Simulation summary

compound, symmetry, case, method, calculated energy band gap [eV]
MgHg3S2Te2, Pm, -0.8% biaxial strain in the (001) plane, rVV10, 0.0
HfZr2S3Se3, P3m1, -, EV93, 0.8